F$_4$KNaRb in #36 by HSE06 => computed smallest direct gap 2.21 eV